Computed values

interstitial H near the interface of Al2O3 on In-terminated InAs(001), 2.0 Å into the InAs from interface 2, the lower cation-terminated (001) face of InAs against Al2O3, bonded to 1 As at charge +1, bonded to 1 In at charge -1 / HSE (remark: one site in one model; one charge is only metastable; includes a wider rearrangement of the stack; not converged with the cell's size; this method missed its lab check) / transition level above valence band of InAs (+1/0) 1.56 eV / transition level below conduction band of InAs (+1/0) -1.31 eV / transition level above valence band of amorphous Al2O3 (+1/0) 3.38 eV / transition level below conduction band of amorphous Al2O3 (+1/0) 2.06 eV / transition level above valence band of InAs (+1/-1) 1.01 eV / transition level below conduction band of InAs (+1/-1) -0.76 eV
In on As's site near the interface of HfO2 on In-terminated InAs(001), 5.0 Å into the InAs from interface 2, the lower cation-terminated (001) face of InAs against HfO2, at a site bonded to 4 In / HSE (remark: one site in one model; a metastable level; includes a wider rearrangement of the stack; its depth differs with its charge; this method missed its lab check) / transition level above valence band of InAs (+4/+3) 0.08 eV / transition level below conduction band of InAs (+4/+3) 0.16 eV / transition level above valence band of amorphous HfO2 (+4/+3) 2.18 eV / transition level below conduction band of amorphous HfO2 (+4/+3) 3.37 eV